Pd5Si [P-62m, hexagonal] by RPA@PBEsol (remark: doubtful: it includes the strain energy of another functional's geometry) => heat of formation -0.27 eV atom⁻¹
AlMn3B4 [Pmmm, orthorhombic], -1% biaxial strain in the (001) plane by PBEsol => d_max from B to its first coordination shell 1.734 Å, strain perpendicular to the (001) plane 0.747 %
Zr3MoSe6 [R-3] by TM => N(E) within ~0.2 eV of E_F 0.467 states/eV per atom, spin polarization ratio near the Fermi energy -1.77 %, largest on-site spin moment 1.424 μ_B
Al3AgTi2 [P63/mmc, hexagonal] by optB86b-vdW+SOC => calculated E_gap 0.00 eV